Boltzmann equation in r²SCAN predicts that In6WO12 [R-3] has a share of the lattice thermal conductivity that is tunnelling between modes at 300 K by the Boltzmann equation in r2SCAN of 19.10 %, a ratio of the best direction's lattice thermal conductivity to the worst's at 300 K by the Boltzmann equation in r2SCAN of 1.25, a lattice thermal conductivity in its worst direction at 300 K by the Boltzmann equation in r2SCAN of 3.24 W/(m K), a mean width of the phonons, as a share of their frequency, at 300 K by the Boltzmann equation in r2SCAN of 3.97 %, a mean lattice thermal conductivity at 300 K by the Boltzmann equation in r2SCAN of 3.51 W/(m K) and a mean lattice thermal conductivity in r2SCAN at 300 K in grains of 20 nm of 1.89 W/(m K). the Boltzmann equation for a metal (r²SCAN, scaled by Ziman's formula, with PBEsol's spin-orbit correction) predicts that AgSn2Se3 [Immm] has a phonon-limited resistivity at 77 K by Ziman's formula in r2SCAN, with any correction for spin-orbit coupling of 14.63 μΩ cm. r²SCAN+D4 gives Zr5As2Te4 [R-3m] an energy of formation of -1.16 eV/atom. BSE on r²SCAN predicts that Ag3VO4 [I-42m] has a linear dichroism of the O K edge of 0.24 Mb and a depth of the O K edge's first peak under the conduction band by the Bethe-Salpeter equation of 0.1 eV. r2SCAN gives the (11-21) surface plane of Nb2VCo3 [P63/mmc] a surface energy of 2.97 J/m2. PBEsol gives Ga4Te [I4/m] a net moment of 0.00 μB/atom. phonons at Γ and the response to a field (r²SCAN) gives SrBi2Te4 [R-3m] a static permittivity, as AMSET was given it of 35.5 and a polar phonon's effective energy of 15 meV. r²SCAN+rVV10 predicts that BaCo2P2 [I4/mmm] has an energy of formation of -0.87 eV/atom. r²SCAN+rVV10 gives monoclinic Cu2GeS3 a bulk modulus of 86 GPa. r2SCAN predicts that TiW2Re [F-43m] has a bulk modulus of 285 GPa. r²SCAN+rVV10 gives Cd3Se2S [Cmc21] a volume of 27.2 Å³/atom. Boltzmann equation in r²SCAN predicts that MgCd2S3 [Cmc21] has a share of the lattice thermal conductivity that is tunnelling between modes at 300 K by the Boltzmann equation in r2SCAN of 1.26 %, a ratio of the best direction's lattice thermal conductivity to the worst's at 300 K by the Boltzmann equation in r2SCAN of 1.24, a lattice thermal conductivity in r2SCAN at 300 K in the worst direction of 5.99 W/(m K), a mean width of the phonons, as a share of their frequency, at 300 K by the Boltzmann equation in r2SCAN of 1.40 % and a mean lattice thermal conductivity at 300 K by the Boltzmann equation in r2SCAN of 6.69 W/(m K).